Calculated properties

optB86b-vdW predicts that a freestanding sheet of 3R-MoSSe [R3m] (2-layer) (remark: doubtful) has a CBM depth below vacuum of 5.02 eV. PBEsol predicts that the (10-11) surface of Al2S3 [R-3c] (7.5 Å film) has a CBM depth below vacuum of 4.24 eV. PBE predicts that a (11-20) slab of MgHgZnTe3 [P3m1] (9.0 Å thick layer) has a VBM depth below vacuum of 5.26 eV. PBEsol gives a (111) slab of AuSn2 [Fm-3m] (7.7 Å thick layer) an electronic density of states near the Fermi level (within about 0.2 eV) of 0.444 states/eV per atom.